Simulation summary

At the ωB97M-V//ωB97X-D3(BJ) level, gaseous RhCp(py)⁻ (rearranged, anion of: (cyclopentadienyl)(pyridine)rhodium) shows a GS spin multiplicity of 2.